Computed values

Ga4Cu16Sc3Gd [P-43m] by GGA-PBEsol -> average DOS within approximately ±0.4 eV of the Fermi level 0.244 states/eV per atom, spin polarization near the Fermi level -1.14 %, maximum local spin moment 6.789 Bohr magnetons
Hf5Te4 [I4/m], tin on the hafnium site (13-fold site), sublattice concentration 1/15 by HSE06 hybrid DFT -> average DOS within approximately ±0.4 eV of the Fermi level 0.419 states/eV per atom
CrTi2HfC4 [P-1], boron on the carbon site (next to 2 Cr, 1 Hf and 3 Ti), sublattice concentration 1/16 by GGA-PBEsol -> average DOS within approximately ±0.4 eV of the Fermi level 0.403 states/eV per atom, spin polarization near the Fermi level 21.71 %, net μ_spin per cell 3.18 Bohr magnetons, maximum local spin moment 0.970 Bohr magnetons
Pt3Mg2Si [R-3m], lead on the magnesium site, sublattice concentration 1/8 by GGA-PBEsol -> average DOS within approximately ±0.4 eV of the Fermi level 0.329 states/eV per atom